Ba3Pd7In2 (R-3m) was studied in r2SCAN meta-GGA, where its principal EFG component V_zz at the In site equals -13.8 ×10²¹ V/m², its quadrupole asymmetry parameter for indium equals 0.00, its magnitude of C_Q(In) equals 258 MHz and its max. NQR freq. (In) equals 43.0 MHz.

Ni₂RhPdSi₂ (P4mm) was studied in r2SCAN meta-GGA, where its Si 3p orbital occupancy per atom equals 2.8 and its E_F-referenced center of mass of the occupied Si 3p partial DOS equals -4.59 eV.

Within r2SCAN meta-GGA, Hf2Ti3Rh (R-3m) is found to have a bulk elastic modulus of 137 GPa.

Within r2SCAN meta-GGA, Cr3CoB3 (Cmcm) is found to have a minimum B–B interatomic distance of 1.77 Å, a Co–B nearest-neighbor distance of 1.98 Å and a Cr–B nearest-neighbor distance of 2.15 Å.

Within r²SCAN+U+rVV10, MoF₅ (molybdenum pentafluoride) (C2/c) is found to have a formation energy per atom of -2.6 eV/atom. In the lab, MoF5 (C2/m) shows a formation enthalpy of -1385 kJ/mol.

Within r2SCAN meta-GGA, CrGa₂ (P4/mmm) is found to have a plasma energy of 3.25 eV, a Fermi velocity v_F (rms) of 3.73 ×10⁵ m/s, a ρ_0λ product of 18.9 ×10⁻¹⁶ Ω m², a smallest principal plasma frequency of 2.71 eV, a maximum plasma frequency of 3.49 eV and a ρλ product along the best axis of 17.3 ×10⁻¹⁶ Ω m².

C₁₂H₁₄AgF₆N₆Sb (C2/c) was studied in r²SCAN+rVV10, where its formation energy per atom equals -0.5 eV/atom.

Within r2SCAN meta-GGA, CaTi4Se8 (R-3m) is found to have a principal EFG component V_zz at the Ca site of -1.10 ×10²¹ V/m², a quadrupole asymmetry parameter for calcium of 0.00, a magnitude of C_Q(Ca) of 1.08 MHz and a max. NQR freq. (Ca) of 0.232 MHz.

Ba₃CaPt₂O₉ (P3̄m1) was studied in r2SCAN meta-GGA, where its volume scaling exponent of the magnetic moment equals 0.06 and its bulk modulus equals 133 GPa.

BaGdAgSeS₂ (Cmcm) was studied in r²SCAN+rVV10, where its electron band mass equals 0.91 m_e.

CaPuO₂(SeO₃)₂ (P1̄) was studied in r²SCAN+U, where its formation energy per atom equals -2.0 eV/atom.

Within r2SCAN meta-GGA, Ta₂MnPd₈ (C2/m) is found to have a highest spin moment in any atom-centred sphere of 4.22 μ_B.

Within r2SCAN meta-GGA, Ag₂TiTe₃O₁₂ (C2/m) is found to have a formation energy per atom of -1.2 eV/atom.

Within r²SCAN+rVV10 shifted to the HSE06 gap, C10H12O4 (P21/c) is found to have a refractive index at 589 nm at 12° to the c axis of 1.55, a b-axis refractive index at 589 nm of 1.61 and an index of refraction at 22° to the a-axis for a wavelength of 589 nm of 1.72.

Within r2SCAN meta-GGA, LiTaCoGa (F4̄3m) is found to have a VB1–VB2 splitting of 1.19 eV.

MoZnSn₄ (I4/mcm) was studied in r2SCAN meta-GGA, where its plasma energy equals 2.88 eV, its Fermi velocity v_F (rms) equals 3.35 ×10⁵ m/s, its ρ_0λ product equals 21.5 ×10⁻¹⁶ Ω m², its smallest principal plasma frequency equals 2.60 eV, its maximum plasma frequency equals 3.37 eV and its ρλ product along the best axis equals 15.8 ×10⁻¹⁶ Ω m².